Compound & Symmetry & Case & Method & Result \\
\hline
InCr$_2$F$_6$ & C2, #5 & absolute temperature 300 K & r²SCAN+U & cubic forces at classical thermal displacements percent of harmonic 21; four phonon percent of heat carrying phonons scattering 27; tunnelling percent of conductivity 35 \\
Co5FeS8 & F-43m & - & r²SCAN+U and HSE06 & electronic permittivity 11.0; ionic permittivity 1.50; refractive index 3.32; birefringence 0.000; reflectance below the gap 0.288; electronic polarisability 40.8 Å³ per formula unit \\
CaHfN$_2$ & R$\bar{3}$m, #166 & - & r2SCAN meta-GGA & rms displacement along one axis at 0 K (Ca) 0.043 Å; rms displacement along one axis at 0 K (Hf) 0.028 Å; rms displacement along one axis at 0 K (N) 0.053 Å \\
LiP$_5$ & Pna2$_1$, #33 & - & HSE06 hybrid DFT & electronic permittivity 8.86; refractive index 2.98; birefringence 0.218; reflectance below the gap 0.247; electronic polarisability 20.0 Å³ per formula unit \\
Sr$_3$Ta$_6$Si$_4$O$_{26}$ & P$\bar{6}$2m, #189 & - & r2SCAN meta-GGA & largest Pockels coefficient 0.21 pm/V; largest n3r 1.42 pm/V; largest n3r over the permittivity along the field 0.05 pm/V \\
ordered PtSe$_{0.5}$S$_{0.5}$ & P$\bar{4}$m2, #115 & - & HSE06 + SOC & undoped Seebeck coefficient (900 K) -153 μV/K \\
Ca$_3$Zr$_2$SnN$_6$ & C2/m, #12 & absolute temperature 600 K & r2SCAN meta-GGA & cubic forces at classical thermal displacements percent of harmonic 18; four phonon percent of heat carrying phonons scattering 13; tunnelling percent of conductivity 18 \\
La$_2$O(CN$_2$)$_2$ & C2/c, #15 & absolute temperature 300 K & r2SCAN meta-GGA & cubic forces at classical thermal displacements percent of harmonic 15; four phonon percent of heat carrying phonons scattering 9; tunnelling percent of conductivity 8 \\